Formula; Space group; Case; Method; Remark; Result
L12 Pt3In; -; -; DFT (LDA); -; "density of electronic states g(E) within roughly 0.2 eV on either side of the Fermi level 0.734 states/eV per atom; average electron speed at the Fermi level 4.035 10⁵ m/s"
CuAg6Sb2; P-62m; -; DFT-PBEsol; doubtful; density of electronic states g(E) within roughly 0.2 eV on either side of the Fermi level 0.326 states/eV per atom
Hf2ZnAl; Pmmm; -; DFT-PBEsol; -; "density of electronic states g(E) within roughly 0.2 eV on either side of the Fermi level 0.694 states/eV per atom; average electron speed at the Fermi level 3.563 10⁵ m/s; polycrystalline shear modulus in the Voigt-Reuss-Hill approximation 52.51 GPa; E_VRH 137.1 GPa; ν (Hill average) 0.305; isotropic aggregate VP 4.224 km s⁻¹"
MnCoNbSi2; I-4m2; on the lattice of MnCoZrSi2; DFT-r2SCAN; -; "density of electronic states g(E) within roughly 0.2 eV on either side of the Fermi level 0.485 states/eV per atom; spin polarization around the Fermi energy -31.49 %; maximum site-projected spin moment 3.218 Bohr magnetons"
Mn2PtIn; F-43m; -; DFT-PBEsol; -; "density of electronic states g(E) within roughly 0.2 eV on either side of the Fermi level 0.542 states/eV per atom; average electron speed at the Fermi level 3.971 10⁵ m/s; spin polarization around the Fermi energy -16.50 %; maximum site-projected spin moment 3.596 Bohr magnetons"
FeRh2Al3; P4/mmm; +5.4% shear strain between [100] and [001]; HSE12s; -; density of electronic states g(E) within roughly 0.2 eV on either side of the Fermi level 0.145 states/eV per atom
TiNiSi3; Cmmm; -; r²SCAN+rVV10; -; density of electronic states g(E) within roughly 0.2 eV on either side of the Fermi level 0.262 states/eV per atom
BaAuSn; Pmmm; -; DFT-PBEsol; -; "density of electronic states g(E) within roughly 0.2 eV on either side of the Fermi level 0.656 states/eV per atom; polycrystalline shear modulus in the Voigt-Reuss-Hill approximation 19.40 GPa; E_VRH 50.86 GPa; energy relative to the P-6m2 phase 45.33 meV/atom; ν (Hill average) 0.311; isotropic aggregate VP 2.932 km s⁻¹"
Hf6ScGaN; P3m1; -; DFT-HSE06; -; density of electronic states g(E) within roughly 0.2 eV on either side of the Fermi level 0.587 states/eV per atom
NbPt6Sn; P4/mmm; -; DFT-r2SCAN; -; density of electronic states g(E) within roughly 0.2 eV on either side of the Fermi level 0.597 states/eV per atom
Ru2NiSnSi2; P4/mmm; on the lattice of Ru2NiGeSi2; LAK; -; density of electronic states g(E) within roughly 0.2 eV on either side of the Fermi level 0.326 states/eV per atom
Mn6O; P-31m; -2.25% uniaxial strain along [11-20]; DFT-PBEsol; -; "density of electronic states g(E) within roughly 0.2 eV on either side of the Fermi level 1.175 states/eV per atom; E_strained − E_unstrained 4.591 meV/atom; tension-positive uniaxial stress -6.451 GPa"
Sc3TiPd4; I4/mmm; +2% biaxial strain in the (001) plane; rMS-RPBEl; -; density of electronic states g(E) within roughly 0.2 eV on either side of the Fermi level 0.847 states/eV per atom
RbPrO2; R-3m; -; DFT-r2SCAN; -; "density of electronic states g(E) within roughly 0.2 eV on either side of the Fermi level 0.931 states/eV per atom; average electron speed at the Fermi level 0.818 10⁵ m/s; spin polarization around the Fermi energy 100 %; maximum site-projected spin moment 1.866 Bohr magnetons"
Sr3RuO6; C2/m; -1% uniaxial strain along [100]; DFT-r2SCAN; -; "density of electronic states g(E) within roughly 0.2 eV on either side of the Fermi level 0.437 states/eV per atom; spin polarization around the Fermi energy 100 %; maximum site-projected spin moment 1.441 Bohr magnetons; E_strained − E_unstrained 0.709 meV/atom; tension-positive uniaxial stress -1.451 GPa"
AuSi4Sb2; C2/m; -; mBEEF; -; density of electronic states g(E) within roughly 0.2 eV on either side of the Fermi level 0.298 states/eV per atom
MoRu6; C2/m; -1.6% biaxial strain in the (001) plane; DFT-r2SCAN; -; "density of electronic states g(E) within roughly 0.2 eV on either side of the Fermi level 0.998 states/eV per atom; E_strained − E_unstrained 12.56 meV/atom; mean in-plane stress (negative in compression) -9.217 GPa"
Bi2Se3; R-3m; at 2 GPa; DFT-r2SCAN; -; density of electronic states g(E) within roughly 0.2 eV on either side of the Fermi level 0.174 states/eV per atom
TaAu3; I4/mmm; -; mBEEF; -; "density of electronic states g(E) within roughly 0.2 eV on either side of the Fermi level 0.339 states/eV per atom; average electron speed at the Fermi level 5.795 10⁵ m/s"
Ca4AgAu2Bi; R-3m; -; DFT-r2SCAN; -; density of electronic states g(E) within roughly 0.2 eV on either side of the Fermi level 0.373 states/eV per atom
Ca2Ir3As4; P4mm; +1.5% uniaxial strain along [001], other dimensions held; DFT-r2SCAN; doubtful; density of electronic states g(E) within roughly 0.2 eV on either side of the Fermi level 0.370 states/eV per atom
BaMg2Cu3; P4/mmm; -; DFT-r2SCAN; -; density of electronic states g(E) within roughly 0.2 eV on either side of the Fermi level 0.487 states/eV per atom
CeIrAl4Ga2; P4/mmm; +2.25% shear strain between [110] and [001]; vdW-DF2; -; "density of electronic states g(E) within roughly 0.2 eV on either side of the Fermi level 1.223 states/eV per atom; E_strained − E_unstrained 1.484 meV/atom; shearing stress (τ) 1.063 GPa"
MnCr2SiSe6; R3; +2% biaxial strain in the (0001) plane, other dimensions held; DFT-PBEsol; -; "density of electronic states g(E) within roughly 0.2 eV on either side of the Fermi level 0.407 states/eV per atom; spin polarization around the Fermi energy 49.66 %; maximum site-projected spin moment 3.625 Bohr magnetons; E_strained − E_unstrained 8.557 meV/atom; mean in-plane stress (negative in compression) 3.382 GPa"